Calculated properties

| formula | system | theory | remark | result |
|---|---|---|---|---|
| silicon-rich a-SiN:H ([H] = 13 at.%, cell composition Si$_{52}$N$_{56}$H$_{16}$) | reaction Si-H + NH3 → Si-NH2 + H2 of one molecule with one Si-H bond, r(Si–H) = 1.48 Å, one bond selected for low E$_{TS}$, attacked Si CN = 1 (H) + 3 (N), leaving H CN = 1 (Si) | rev-vdW-DF2 on r²SCAN+rVV10 geometries | the same calculation in r2SCAN+rVV10 missed its lab check on reaction energies; the glass is a bond-switching model | reaction energy ΔE (from the isolated molecule and bare glass, byproduct released as gas, negative if favorable) -0.57 eV |
| V_As–H complex near the interface of Al$_{2}$O$_{3}$ with As-terminated GaAs(001) | 0.7 Å inside the GaAs from interface 1, where its top As-terminated (001) surface meets Al$_{2}$O$_{3}$ | DFT (r2SCAN) | one site in one model; includes a wider rearrangement of the stack; the defect moves or rebonds away from this site; its depth differs with its charge; not checked against measurements | binding energy of H (positive for bound) referenced to the H interstitial 7.3 Å deep in GaAs, E$_{F}$ at midgap of GaAs 2.04 eV |
| rutile SnO$_{2}$ | complex of a Ga-for-Sn substitution and H at an interstitial site, charge 0, Cs symmetry, local vibrational mode: the 4th highest of 4, mostly of atoms other than the defect's H, in a phonon gap | DFT (r2SCAN) | its lab check passed, but had no case like this | ¹⁶O → ¹⁸O isotope shift of the harmonic frequency for an O atom 0.98 Å from the defect H atom -13.1 cm-1 |
| gas-phase dissociative ionization e⁻ + MoO$_{2}$Cl$_{2}$(thf) → MoO$_{2}$Cl(thf)⁺ + Cl + 2 e⁻ | thf: tetrahydrofuran | PBE0-D3(BJ)//ωB97X-D3(BJ) | not checked against measurements | thermochemical threshold E$_{th}$(0 K) 10.32 eV |
| amorphous silicon oxycarbide with 9% C and no H (modelled as Si42C10O64) | one NO molecule, at one cell's bottleneck, in a ring of 8 Si, 1 C and 7 O atoms, centred 2.29 Å from the nearest atom of the undisturbed glass, closest contact O to O 2.50 Å | transition-state theory on r²SCAN+rVV10 | not checked against measurements; the glass is a bond-switching model; the search can miss sites where the gas takes an electron or reacts; the barrier is only a lower bound for its path; uncertain by an order of magnitude or more; a real film may be far more permeable | log10 of that cell's dilute-gas permeability in mol/(m s Pa) at 25 °C -23.5; log10 of that cell's dilute-gas permeability in mol/(m s Pa) at 200 °C -20.5; log10 of that cell's dilute-gas permeability in mol/(m s Pa) at 400 °C -18.9; log10 of that cell's dilute-gas permeability in mol/(m s Pa) at 900 °C -17.2 |
| Ni/Ti(0001) (single adatom, 3% biaxial tensile strain) | - | DFT (PBEsol) | the same calculation in r2SCAN+rVV10 missed its lab check on metal adatoms; the adatom is metastable, as it's lower once it enters or rearranges the surface | atomic adsorption energy with respect to the isolated atom (negative means binding) -5.570 eV |
| HF attack on a Si(OH)F$_{2}$-OSiH$_{3}$ cluster representing SiO$_{2}$ with Si–O bond rupture in aqueous medium | 4 additional explicit water molecules, 1 M etchant, associative pathway, not the lowest path found | DLPNO-CCSD(T)/CBS//B3LYP-D4 plus ωB97M-V/SMD solvation | this method missed its lab check | Gibbs free energy barrier at 25 °C (largest rise from the reactants or any preceding minimum) 49.1 kJ mol⁻¹ |
| Ti_i in a-SiCN:H ([H] = 39 at.%) | q = 0, mean over supercells | r²SCAN+rVV10 on r²SCAN geometries | not checked against measurements; the glass is a bond-switching model; a lower path may be missing | migration barrier over 10 Å from the lowest-energy site 3.74 eV |